Computed values

[MACE-MPA-0 (machine-learned potential)] Ba2Ni2Al [Immm] (remark: without LO-TO splitting): highest-frequency Γ mode without LO–TO splitting = 308 1/cm